rutile molybdenum dioxide (110), 9.8 Å film / GGA-PBEsol / density of states within about 0.2 eV of the Fermi level 0.726 states/eV per atom / spin polarisation near the Fermi level 11.16 % / largest spin moment on one atom 1.017 μB
tetragonal calcium molybdate (110) (space group I41/amd, no. 141), 10.4 Å film / MS1 / electron affinity 3.65 eV
orthorhombic Sr3Au6Zn3Al2Ga (space group F222, no. 22) / PET-OMat-S (machine-learned potential) / formation energy -0.59 eV per atom
triclinic palladium silver fluoride (PdAg2F5) (space group P-1, no. 2), neutral V_F center (site 3 of 3), 32-atom cell / LC-ωPBE / calculated gap between filled and empty levels 7.579 eV / net spin moment of the cell 1 μB / largest spin moment on one atom 0.700 μB
MgO2 (space group Pa-3), Ba substituting for Mg, 1 in 16 / OFR2 / substitution energy 1.57 eV
trigonal lutetium silver telluride (LuAgTe2) (space group P-3m1, no. 164), (11-20)-oriented surface, 10.6 Å film / HSE12s (remark: doubtful: it includes the strain energy of another functional's geometry) / surface energy 0.52 J/m²
trigonal intermetallic RhCu2 (space group P-3m1, no. 164) / HSE / calculated band gap 0.00 eV
cubic intermetallic FeIr3 (space group Pm-3m, no. 221), Sn_Ir center, 1 in 24 / GGA-PBEsol (remark: doubtful) / density of states within about 0.4 eV of the Fermi level 1.091 states/eV per atom / spin polarisation near the Fermi level -1.51 % / net spin moment of the cell 0.159 μB / largest spin moment on one atom 2.372 μB
V3Mo8 (space group C2/m), Nb substituting for V (site 2 of 2), 1 in 9 / r²SCAN+rVV10 / density of states within about 0.4 eV of the Fermi level 0.536 states/eV per atom
monoclinic barium lanthanum oxide (Ba3LaO4) (space group C2/m, no. 12), (010)-oriented surface, 9.4 Å film / r²SCAN+D3(BJ)-ATM / work function 2.52 eV
La4SbTe2Se (space group P2/m) / GGA-PBEsol / calculated band gap 0.00 eV
rhombohedral uranyl fluoride (space group R-3m, no. 166), sheet, 1 layer / r²SCAN+D3(BJ) / cleavage energy 0.19 J/m²
orthorhombic intermetallic Mg2Sc3Ni2 (110) (space group Cmmm, no. 65), 3.6 Å film / HSE / net magnetic moment 0.30 μB per atom
Sr2InSn (space group P21/m), Hf substituting for Sr (next to 4 In and 3 Sn), 1 in 16 / r²SCAN+D3(BJ)-ATM / density of states within about 0.4 eV of the Fermi level 0.430 states/eV per atom
Au2SiTe4, (101) film, about 10 Å thick (on the ordered crystal's own axes), with Se for the outermost Te / r²SCAN / calculated band gap 0.00 eV
MgZr4Cu (space group P4/mmm) / EAM (force field) / bulk modulus 97 GPa